Simulation summary

We ran PW91 on AlB2-type TiB2 [P6/mmm] and found that its electronic DOS in a window of about ±0.4 eV centered on the Fermi energy is 0.131 states/eV per atom.
When the (010) surface of GeSi4C [Imm2] (7.3 Å film) is calculated with revPBE, the electronic DOS in a window of about ±0.2 eV centered on the Fermi energy is 0.197 states/eV per atom.
When the (110) surface of RuGe [Pm-3m] (17.2 Å film) is calculated with PBE, the work function is 4.77 eV.
When FeNiB2 [Pmn21] is calculated with PBEsol, the lattice constant a is 3.069 Å, the b-axis lattice constant is 5.094 Å, the lattice constant c is 3.926 Å, the mass per unit volume is 7.366 g/cm3, the average nearest-neighbor distance is 1.956 Å and the min. internuclear distance is 1.851 Å.